Calculations on HfIr5Al4 in P4/mmm with BEEF-vdW (remark: doubtful: it includes the strain energy of another functional's geometry) yield a formation energy of -0.97 eV per atom.
Calculations on VMoC in P3m1 with MACE-MPA-0 (machine-learned potential) yield a formation energy of -0.31 eV per atom.
With HSE06, we obtain for ordered ZnSe0.5Te0.5 in Cm a formation energy of -0.73 eV per atom.
With r2SCAN, we obtain for CoNi4Cu5 in C2/m a formation energy of 0.06 eV per atom.